Compound & Space group & Case & Theory & F vibrational energy ħω (lowest of three modes, frozen host lattice) [meV] & Second-lowest of the three local vibrational mode energies of F (host atoms fixed) [meV] & Highest vibrational mode energy ħω of F (host atoms fixed) [meV] \\
\hline
orthorhombic CMo$_{2}$ & Pbcn & point defect F$_{\mathrm{i}}$, other low-energy F position, 6 Mo + 5 C coordination, distance to nearest ideal Mo site 1.87 Å & r²SCAN & 30 & 32 & 50 \\